We ran optB86b-vdW on Al₂PAs (C2/m, no. 12) and found that its near-Fermi-level density of states (DOS, window half-width ≈ 0.4 eV) is 0.205 states/eV per atom.